When La3LuSc2O9 in P3m1 ((0001) in-plane biaxial strain of -1%) is calculated with B3PW91, the calculated smallest direct gap is 4.806 eV.
We ran LDA on HgZn3S2Se2 in Pmm2 and found that its calculated smallest direct gap is 0.793 eV.
We ran HSE06 on Mg3Nb6O11 in P-3m1 (-0.75% biaxial strain in the (10-10) plane) and found that its calculated smallest direct gap is 1.720 eV, its energy relative to the unstrained cell is 1.753 meV/atom and its mean in-plane stress, positive in tension is -2.909 GPa.
When K3Na2AuO2Te in P-4m2 is calculated with HLE17, the calculated smallest direct gap is 2.817 eV.